First-principles data

Crystal & Space group & Functional & Result \\
\hline
Ti8C5 & R-3m & r2SCAN & product of λ and the phonons' mean square energy in r2SCAN, with any correction for spin-orbit coupling 399 meV²; logarithmic mean energy of the phonons that couple 38.9 meV \\
CaNi4In6 & I-42m & r2SCAN & product of λ and the phonons' mean square energy in r2SCAN, with any correction for spin-orbit coupling 78 meV²; logarithmic mean energy of the phonons that couple in r2SCAN, with any correction for spin-orbit coupling 13.0 meV \\
Ti4GaC3 MAX phase & - & r2SCAN & product of λ and the phonons' mean square energy in r2SCAN, with any correction for spin-orbit coupling 318 meV²; logarithmic mean energy of the phonons that couple in r2SCAN, with any correction for spin-orbit coupling 24.8 meV \\
Ti4Rh7Ge6 & Im-3m & r2SCAN & product of λ and the phonons' mean square energy in r2SCAN, with any correction for spin-orbit coupling 99 meV²; logarithmic mean energy of the phonons that couple 13.5 meV \\
SrMg3Ga & P21/m & r2SCAN & product of λ and the phonons' mean square energy in r2SCAN, with any correction for spin-orbit coupling 102 meV²; logarithmic mean energy of the phonons that couple in r2SCAN, with any correction for spin-orbit coupling 14.1 meV \\
ZrRh & Cmcm & r2SCAN & product of λ and the phonons' mean square energy in r2SCAN, with any correction for spin-orbit coupling 59 meV²; logarithmic mean energy of the phonons that couple 12.3 meV \\
Nb3Al2 & P4/mbm & r2SCAN & product of λ and the phonons' mean square energy in r2SCAN, with any correction for spin-orbit coupling 115 meV²; logarithmic mean energy of the phonons that couple in r2SCAN, with any correction for spin-orbit coupling 19.7 meV \\
Ho2NiSi & P21/m & r2SCAN & product of λ and the phonons' mean square energy in r2SCAN, with any correction for spin-orbit coupling 70 meV²; logarithmic mean energy of the phonons that couple in r2SCAN, with any correction for spin-orbit coupling 12.6 meV \\
AuPb & P63/mmc & Eliashberg theory (on r²SCAN's linear response, with PBEsol's spin-orbit correction) & product of λ and the phonons' mean square energy in r2SCAN, with any correction for spin-orbit coupling 30 meV²; logarithmic mean energy of the phonons that couple in r2SCAN, with any correction for spin-orbit coupling 5.9 meV \\
MoB3 & R-3m & r2SCAN & product of λ and the phonons' mean square energy in r2SCAN, with any correction for spin-orbit coupling 1008 meV²; logarithmic mean energy of the phonons that couple in r2SCAN, with any correction for spin-orbit coupling 47.9 meV \\
Nb3Te4S2 & C2/m & Eliashberg theory (on r²SCAN's linear response, with PBEsol's spin-orbit correction) & product of λ and the phonons' mean square energy in r2SCAN, with any correction for spin-orbit coupling 110 meV²; logarithmic mean energy of the phonons that couple in r2SCAN, with any correction for spin-orbit coupling 10.6 meV \\
MgZr3Zn4 & I4/mmm & r2SCAN & product of λ and the phonons' mean square energy in r2SCAN, with any correction for spin-orbit coupling 66 meV²; logarithmic mean energy of the phonons that couple in r2SCAN, with any correction for spin-orbit coupling 13.8 meV; depairing current density without defects 0.00 MA/cm² \\
CaRhBi & Pnma & Eliashberg theory (on r²SCAN's linear response, with PBEsol's spin-orbit correction) & product of λ and the phonons' mean square energy in r2SCAN, with any correction for spin-orbit coupling 57 meV²; logarithmic mean energy of the phonons that couple in r2SCAN, with any correction for spin-orbit coupling 8.8 meV \\
Li2PtGa & F-43m & Eliashberg theory (on r²SCAN's linear response, with PBEsol's spin-orbit correction) & product of λ and the phonons' mean square energy in r2SCAN, with any correction for spin-orbit coupling 216 meV²; logarithmic mean energy of the phonons that couple 13.3 meV \\